DFT results

crystal, symmetry, case, functional, result, lab value
EuMgBi2, I4/mmm, -, SevenNet-0 (machine-learned potential), formation energy -0.59 eV/atom, -
Sr9Cd4Bi9, Pbam, +2% biaxial strain in the (010) plane, DFT-r2SCAN, lattice constant a 13.62 Å; lattice constant b 23.22 Å; lattice constant c 5.010 Å; density 6.536 g/cm³; mean distance to the nearest neighbour 3.173 Å; shortest distance from Cd to its first shell of neighbours 2.922 Å, "unstrained Sr9Cd4Bi9 (Ca9Mn4Bi9 type, Pbam): density = 6.8 g/cm³ (X-ray diffraction)"
NbIr2Co, Amm2, -, DFT-HSE06, formation energy -0.40 eV/atom, -
FePtPdNi, Pmm2, -1.2% biaxial strain in the (100) plane, EAM (force field), "energy relative to the unstrained cell 2.002 meV/atom; mean in-plane stress, positive in tension -2.141 GPa", -